Simulation summary

At the r2SCAN level, O-vacancy defect in amorphous InGaZnO$_{4}$ (168-atom cell, configuration 8) (remark: a learned potential made the glass; not checked against measurements; the RPA puts such levels lower in energy; corrected for the glass's own relaxation) shows a (+2/0) charge transition level below the conduction band minimum, between the most stable site of each charge state of -0.34 eV.

According to HSE06, an interstitial O2 molecule in amorphous Ga-Zn oxide (Ga:Zn = 1:5) (at a site beside a void where it rests at charge 0 as a triplet O2 molecule, with O bonded to no metal, and O bonded to Zn at 2.47 Å) (remark: a learned potential made the glass; not checked against measurements, and a related check on crystals missed; one site in one model) has a charge-state transition level (0/1-) under the CBM of 0.96 eV.